Calculated properties

Nb₅Ni intermetallic, (010) surface slab, about 13 Å thick ({110} on the underlying cubic axes), with Ti for the outermost Nb by DFT (PBEsol) -> average DOS within approximately ±0.2 eV of the Fermi level 1.464 states/eV per atom
titanium gallium fluoride TiGa₂F₈ in No. 12, (010) face, 10.3 Å film by hybrid DFT (HSE06) -> mean NN distance 1.861 Å, distance between the top and bottom atomic planes of the slab 9.326 Å, minimum nearest-neighbour distance 1.749 Å
lithium chromium bromide LiCrBr₄, neutral Cr-on-Li antisite in a sheet, 36-atom cell by hybrid DFT (HSE06) (remark: doubtful) -> electron affinity χ 5.02 eV
CePdSb2 in P4/nmm, neutral Pd vacancy, 32-atom cell by hybrid DFT (HSE06) -> average DOS within approximately ±0.4 eV of the Fermi level 0.721 states/eV per atom
iron tin carbide Fe₃SnC in No. 221, substitutional Pb on the Sn site, 1 in 8 by DFT (r2SCAN) (remark: doubtful: the cells may be in different spin or electronic states, so their differences needn't come from the stated change) -> mean distance between the dopant and its 12 nearest neighbours 2.812 Å
MnFe₂Ni₃ intermetallic in No. 12, (100) face, 7.4 Å film by r²SCAN+rVV10 -> average DOS within approximately ±0.2 eV of the Fermi level 0.803 states/eV per atom, spin polarisation near the Fermi level -56.76 %, maximum spin magnetic moment on a single atom 3.713 μB
copper bismuth oxide CuBiO₃ in No. 14, (001) face, 16.7 Å film by r²SCAN+D3(BJ)-ATM -> computed Eg^dir 0.767 eV
rh-In₂O₃, substitutional H on the O site, 1 in 24 by DFT (r2SCAN) -> lattice constant a 5.535 Å, lattice constant c 14.59 Å, mean distance between the dopant and its 4 nearest neighbours 2.327 Å, ΔV/V (per-atom volumes) 0.976 %
zinc indium gallium germanide Zn₄In₄GaGe₃ in No. 1 by DFT (PBEsol) -> volume per atom 19.6 Å3/atom
zinc molybdenum oxide ZnMoO₄ in No. 15 by r²SCAN+rVV10 -> harmonic mean of the directional hole effective masses 1.432 m₀
BaPtNiAl5 in Imm2, (100) surface, 6.2 Å film by DFT (PBEsol) -> E_vac − EF 3.75 eV
BaSrPdGa in R3m, (11-20) surface, 6.7 Å film by DFT (PBEsol) -> E_vac − EF 2.77 eV